First-principles data

We ran rev-vdW-DF2//r2SCAN+rVV10 on the reaction SiH3Cl(g) → SiH2Cl* + H* (dissociative adsorption) at the two atoms of one dimer (bare Ge and bare Ge) on otherwise hydrogen-terminated Si(001) 2x1 surface (surface cell area 2.36 nm²) (remark: r2SCAN+rVV10 missed its lab check on barriers) and found that its ΔE‡ (from the adsorbed state) is 0.47 eV, its E_TS − E(separated reactants) is 0.14 eV, its energy barrier of the reverse step is 1.70 eV and its overall energy barrier (largest rise from any state to a later one) is 0.47 eV. We ran rev-vdW-DF2//r2SCAN+rVV10 on the reaction Ru(chd)(CO)3 → C9H7O3Ru* + H* (by C-H scission, with the H going to the surface's N; Ru(chd)(CO)3 = tricarbonyl(1,3-cyclohexadiene)ruthenium) on pristine TiN(100) (1.16 nm² surface unit cell) (remark: r2SCAN+rVV10 missed its lab check on barriers) and found that its barrier height measured from the adsorbed state is 1.26 eV and its energy of the transition state with respect to the separated reactants is 0.16 eV. When the etch step (*NH)2(*O)SiF + H(g) → (*NH)(*O)SiHF + *NH• (H• breaking the Si-N back bond, from the Si side; NH in place of two of the site's O neighbours) on α-cristobalite SiO2(101) with 4.9 single silanols per nm² (1.63 nm² cell) is calculated with ωB97M-V//r2SCAN+rVV10 (remark: r2SCAN+rVV10 missed its lab check on barriers; semilocal DFT tends to lower or remove radicals' barriers), the barrier height measured from the adsorbed state is 1.26 eV, the E_TS − E_separated reactants is 1.29 eV and the overall barrier (largest rise from any state to a later one) is 1.29 eV. When the etch step (*Si)2(*SiF)GeF + HF(g) → (*Si)(*SiF)GeF2 + *SiH (HF breaking the Ge-Si back bond; Ge in place of the reacting Si atom) on dimer-reconstructed Si(100)-(2×1) surface with each dimer atom capped by one F (surface unit cell of 1.18 nm²) is calculated with rev-vdW-DF2//r2SCAN+rVV10 (remark: r2SCAN+rVV10 missed its lab check on barriers), the barrier height measured from the adsorbed state is 1.76 eV, the E_TS − E_separated reactants is 1.26 eV and the E_b,rev is 1.15 eV. We ran r2SCAN+rVV10 on the reaction C5H7O2* + H2 → Hacac + H* at a full inhibitor layer of acetylacetone (enol) (bound by Hacac + NH2* → C5H7O2* + NH3; 3.4 per nm²) on amorphous Si3N4 with 4.3 NH2 and 4.3 NH per 100 Å² of surface (1.16 nm² surface unit cell) (remark: this method missed its lab check on layers' densities and losses; a higher saddle may lie on the way; its edge-sharing tetrahedra may be unusually reactive; one patch of a glass that a learned potential made; the slab has a lower form) and found that its barrier height measured from the adsorbed state is 2.02 eV and its energy of the transition state with respect to the separated reactants is 1.95 eV.